DFT results

[r2SCAN meta-GGA] Ag4ZnAl7 in P-3m1: bare conduction-electron plasma energy Ep = 6.44 eV, minimum Drude plasma frequency over polarization directions = 4.59 eV, lowest plasmon frequency = 12.97 eV, plasmonic figure of merit −ε′/ε″ at 633 nm = 1.0, solar absorptance of an opaque sample = 20 %, VLT (10 nm film) = 15 %
[r2SCAN meta-GGA] intermetallic Ru5Ir in P-62m: bare conduction-electron plasma energy Ep = 7.71 eV, minimum Drude plasma frequency over polarization directions = 7.31 eV, lowest plasmon frequency = 10.26 eV, solar absorptance of an opaque sample = 28 %, VLT (10 nm film) = 5 %, hyperbolic spectral bandwidth Δ(ħω) = 0.00 eV